Simulation summary

At the DFT (PBEsol) level, Mn2SnS4 (Cmmm, orthorhombic) (-2.4% biaxial strain in the (001) plane) shows a net magnetization of 0.0 μB per atom.
At the DFT (PBE) level, LuCo9Ge2 (I4_1/amd, tetragonal) shows a net magnetization of 0.8 μB per atom.
According to DFT (PBE), Mn2Ir2SnSi (Pmn2_1, orthorhombic) (-2% biaxial strain in the (001) plane) has a net magnetization of 1.2 μB per atom.
According to DFT-LDA, Sr2MnFeO6 (P4/mmm) has a net magnetization of 0.6 μB per atom.
At the DFT (PBEsol) level, Fe2CoNi (P2/m, monoclinic) (+2% uniaxial strain along [010], other dimensions held) shows a net magnetization of 1.9 μB per atom.
According to DFT (PBE), KCuMnS2 (I-4m2) has a net magnetization of 1.0 μB per atom.
At the DFT (PBE) level, Fe3CoNi8 (P2/m, monoclinic) (+1.5% biaxial strain in the (010) plane) shows a net magnetization of 1.2 μB per atom.
At the BLYP level, Co5Ag6Au (P3m1, trigonal) shows a net magnetization of 0.7 μB per atom.
At the r2SCAN meta-GGA level, BiMn2ScO6 (R3, rhombohedral) (-2.4% biaxial strain in the (0001) plane) shows a net magnetization of 0.8 μB per atom.
According to r2SCAN meta-GGA, Ca2FeVO6 (C2/m, monoclinic) has a net magnetization of 0.0 μB per atom.
At the MS2 level, ScFeGe (P-62m, hexagonal) shows a net magnetization of 0.8 μB per atom.
At the r2SCAN meta-GGA level, DyBi2O4Cl (P4/mmm, tetragonal) shows a net magnetization of 0.6 μB per atom.
At the RPBE level, AgCo2Sn (F-43m, cubic) shows a net magnetization of 0.7 μB per atom.
At the DFT (PBEsol) level, CrTi2HfN4 (Pmmm) shows a net magnetization of 0.2 μB per atom.
According to DFT (PBEsol), CaMnPBr (P4/mmm, tetragonal) (remark: not the ground state) has a net magnetization of 1.2 μB per atom.
At the DFT (PBE) level, a nanosheet of VO2 (vanadium(IV) oxide) shows a net magnetization of 0.2 μB per atom.
According to DFT (PBEsol), Zn2FeSi (Fm-3m, cubic) (at 12 GPa) has a net magnetization of 0.4 μB per atom.
According to r2SCAN meta-GGA, La2VCrO6 (P4/mmm, tetragonal) has a net magnetization of 0.5 μB per atom.
At the SCAN level, Mn2NCl (P-4m2, tetragonal) shows a net magnetization of 1.6 μB per atom.
According to PBE+U, Eu4Au9Cd13 (P-6m2, hexagonal) has a net magnetization of 1.1 μB per atom.
At the r2SCAN0 level, MnO (manganous oxide) (Pmc2_1, orthorhombic) shows a net magnetization of 0.0 μB per atom.
According to LAK, W2MoReSe8 (P3m1, trigonal) has a net magnetization of 0.1 μB per atom.
According to PBE+U, CoF2 (cobaltous fluoride) (P4_2/mnm, tetragonal) (remark: not the ground state) has a net magnetization of 1.0 μB per atom.
According to rev-vdW-DF2, ordered MnGa0.75Al0.25 (Pmmm, orthorhombic) (on the lattice of Ti4Ga3Al) has a net magnetization of 1.4 μB per atom.
According to DFT (PBEsol), FeZrN2Cl (F222) has a net magnetization of 0.0 μB per atom.
At the DFT (PBE) level, perovskite-type Mn4C (on the lattice of Mn4N) (remark: doubtful) shows a net magnetization of 0.0 μB per atom.
At the DFT (PBE) level, rock-salt iron mononitride (remark: not the ground state; doubtful) shows a net magnetization of 1.1 μB per atom.
According to DFT-LDA, Hf2CoPd3Si4 (C222, orthorhombic) (remark: doubtful: the smearing may have much effect on the result) has a net magnetization of 0.0 μB per atom.
According to DFT (PBEsol), BaNi2P2O8 (R-3) (+1.5% biaxial strain in the (10-10) plane, other dimensions held) has a net magnetization of 0.0 μB per atom.
According to PBE+U, TlMnTiO4 (Pnma, orthorhombic) has a net magnetization of 0.0 μB per atom.
At the DFT (PBE) level, LiMnPO4 (lithium manganese(II) phosphate) (I-4, tetragonal) shows a net magnetization of 0.7 μB per atom.
At the PW91 level, MnAu3 (Cmmm, orthorhombic) (remark: not the ground state) shows a net magnetization of 1.1 μB per atom.